DFT results

Task: estimate the LDA+SOC result for the Cd4FeOSe4(100) surface in I-4 (4.5 Å slab).
Answer: DOS within ~0.2 eV of E_F 0.168 states/eV per atom, largest local magnetic moment (spin contribution) 3.278 Bohr magnetons and largest orbital moment magnitude on any atom 0.096 Bohr magnetons

Task: estimate the HSE result for the SrCu3Ge2(100) surface in C2/m (21.3 Å slab).
Answer: DOS within ~0.2 eV of E_F 0.374 states/eV per atom

Task: estimate the HSE result for the YZr2Zn(110) surface in P4mm (4.6 Å slab).
Answer: DOS within ~0.2 eV of E_F 0.794 states/eV per atom

Q: What does r²SCAN+SOC give for the LaHfGe3(11-20) surface in P63/mmc (12.8 Å slab)?
A: The DOS within ~0.2 eV of E_F is 0.311 states/eV per atom.

Q: What does vdW-DF3-opt2 give for the ZrPdSn(010) surface in Pnma (4.5 Å slab)?
A: The DOS within ~0.2 eV of E_F is 0.822 states/eV per atom.

Task: estimate the GGA-PBEsol result for the (11-20) surface of Au2CuSn3 in P6322 (3.7 Å film).
Answer: DOS within ~0.2 eV of E_F 0.459 states/eV per atom

Task: estimate the LDA result for a film, in (001) orientation, of CuSn2 (with a thickness of about 12 Å).
Answer: DOS within ~0.2 eV of E_F 0.470 states/eV per atom

Q: What does LDA give for TaRu in Cmmm?
A: The DOS within ~0.2 eV of E_F is 0.871 states/eV per atom and the mean Fermi velocity ⟨v_F⟩ is 4.478 10⁵ m/s.

Task: estimate the optB88-vdW result for a film, in (100) orientation, of SrScIn (thickness ≈ 7 Å, indices referred to the ordered cell).
Answer: DOS within ~0.2 eV of E_F 1.018 states/eV per atom

Task: estimate the r²SCAN result for the Sc3Cu2(101) surface in P4/mmm (12.6 Å slab).
Answer: DOS within ~0.2 eV of E_F 0.967 states/eV per atom

Q: What does GGA-PBEsol give for the In6GaSn2(100) surface in C2/m (18.6 Å slab) (remark: doubtful)?
A: The DOS within ~0.2 eV of E_F is 0.473 states/eV per atom.

Q: What does r²SCAN give for the FeIr2Pd(11-20) surface in R-3m (6.7 Å slab)?
A: The DOS within ~0.2 eV of E_F is 1.166 states/eV per atom, the spin polarisation near the Fermi level is 0.63 % and the largest local magnetic moment (spin contribution) is 3.215 Bohr magnetons.